When mobile electrons in Zn(NO3)2·2H2O (P21/c) is calculated with r²SCAN+SOC (remark: The electrons are so heavy that they may hop rather than move in bands, which the calculation assumes), the (S²σ/τ)_max at T = 300 K is 12 ×10¹⁰ W/(m K² s), the (S²σ/τ)_max at T = 600 K is 14 ×10¹⁰ W/(m K² s) and the (S²σ/τ)_max at T = 900 K is 12 ×10¹⁰ W/(m K² s).
We ran r²SCAN+rVV10 on Hf2La2O5Te2 (I4/mmm) (T/K = 600) and found that its force from third-order IFCs as % of that from second-order IFCs at classical thermal displacements is 22, its four-phonon scattering as a percentage of all scattering of heat-carrying phonons is 13 and its coherences' conductivity κC as a percentage of total lattice thermal conductivity is 8.